DFT results

1. substitutional Nb at the Ti site 1.8 Å below the Si-terminated C54-TiSi2(111) surface, axes a < b < c: r2SCAN+rVV10 on rescaled rev-vdW-DF2 geometries (remark: the same calculation in rev-vdW-DF2 missed its lab check on pure metals; the clean surface is partly reconstructed; reference state: run without spin, though it may be magnetic) segregation energy (from the like site 4.7 Å deep, negative if this site is favored) 0.11 eV
2. Cu [Fm-3m], Au on Cu's site at the coherent twin boundary on (111): PBEsol on r2SCAN geometries (remark: not checked against measurements) segregation energy (on the site nearest the fault plane, negative if bound) -0.011 eV
3. AlAs [#216], Sb_As at the (111) intrinsic stacking fault, charge 0: HSE06 on r2SCAN geometries (remark: not checked against measurements) segregation energy (on the site nearest the fault plane, negative if bound) -0.014 eV
4. W [#229], P substituting for W at the unstable stacking fault for 1/2[11-1] slip on (112): PBEsol on r2SCAN geometries (remark: not checked against measurements) segregation energy (on the site nearest the fault plane, negative if bound) -1.651 eV